{"formula": "Sb2S3(100)/BaSrTi2O6(100) [perovskite (110)] interface", "xc": "r2SCAN+rVV10", "work of separation (WoS) [J m-2]": 0.33, "shortest nearest-neighbor distance across the interface [Å]": 2.66, "interface dipole Δ [eV]": -0.26}
{"formula": "Sn(100) on a SrO(001) substrate", "xc": "r2SCAN+rVV10", "remark": "this method failed a lab check: a work of adhesion's change between two substrates", "interfacial cleavage energy [J m-2]": 0.67, "adhesion work (no more than twice the surface energy of the metal) [J m-2]": 0.67, "equilibrium contact angle [°]": 82}
{"formula": "TaMoN(001)/AlP(110) interface", "xc": "r2SCAN+rVV10", "remark": "this method failed a lab check: work of separation", "work of separation (WoS) [J m-2]": 1.14}
{"formula": "F-43m InAs(111)A on Pnma MgB4(100)", "xc": "r2SCAN+rVV10", "work of separation (WoS) [J m-2]": 0.82, "shortest nearest-neighbor distance across the interface [Å]": 2.64}
{"formula": "Im-3m Cr(100) on P-3m1 Co2AlSi2(01-11)", "xc": "r2SCAN+rVV10", "work of separation (WoS) [J m-2]": 3.14, "shortest nearest-neighbor distance across the interface [Å]": 2.31, "contact potential difference Φ(film) − Φ(substrate) [eV]": -0.87}
{"formula": "TiGe2(001)/ZnTe(110) interface", "xc": "r2SCAN+rVV10", "remark": "this method failed a lab check: work of separation", "work of separation (WoS) [J m-2]": 0.76}
{"formula": "GdTaO4(010)/MgTi2O5(001) interface", "xc": "r2SCAN+rVV10", "work of separation (WoS) [J m-2]": 1.22, "shortest nearest-neighbor distance across the interface [Å]": 1.97, "interface dipole Δ [eV]": -0.03}
{"formula": "TiTc(100)/FePt(001) interface", "xc": "r2SCAN+rVV10", "work of separation (WoS) [J m-2]": 4.66, "shortest nearest-neighbor distance across the interface [Å]": 2.40, "contact potential difference Φ(film) − Φ(substrate) [eV]": -0.30}
{"formula": "RbCl(100)/AgAlTe2(101) interface", "xc": "r2SCAN+rVV10", "work of separation (WoS) [J m-2]": 0.29, "shortest nearest-neighbor distance across the interface [Å]": 2.25, "interface dipole Δ [eV]": -1.82}
{"formula": "P21/m ZrTe3(001) on Pm-3m TiTc(100)", "xc": "r2SCAN+rVV10", "work of separation (WoS) [J m-2]": 2.64, "shortest nearest-neighbor distance across the interface [Å]": 2.60, "contact potential difference Φ(film) − Φ(substrate) [eV]": 0.86}
{"formula": "SrTiO3(100)/SrTe(100) interface", "xc": "r2SCAN+rVV10", "work of separation (WoS) [J m-2]": 0.69, "shortest nearest-neighbor distance across the interface [Å]": 2.55, "interface dipole Δ [eV]": 0.14}
{"formula": "Cr5B3(001)/InI(010) interface", "xc": "r2SCAN+rVV10", "remark": "this method failed a lab check: work of separation", "work of separation (WoS) [J m-2]": 1.78}
{"formula": "Ca(001) on a W2B(101) substrate", "xc": "r2SCAN+rVV10", "interfacial cleavage energy [J m-2]": 2.30, "adhesion work (no more than twice the surface energy of the metal) [J m-2]": 1.10, "equilibrium contact angle [°]": 0, "interface distance d_int [Å]": 2.19}
{"formula": "Pd(111) on a BaO-terminated BaTiO3(001) substrate", "xc": "r2SCAN+rVV10", "remark": "this method failed a lab check: a work of adhesion's change between two substrates", "interfacial cleavage energy [J m-2]": 0.85, "adhesion work (no more than twice the surface energy of the metal) [J m-2]": 0.85, "equilibrium contact angle [°]": 123}
{"formula": "RuB2(110)/Pb2OClF(001) interface", "xc": "r2SCAN+rVV10", "remark": "this method failed a lab check: work of separation", "work of separation (WoS) [J m-2]": 0.99}
{"formula": "cubic CdS(110)/tetragonal PbTiO3(100) interface", "xc": "r2SCAN+rVV10", "work of separation (WoS) [J m-2]": 0.75, "shortest nearest-neighbor distance across the interface [Å]": 2.33, "interface dipole Δ [eV]": 1.20}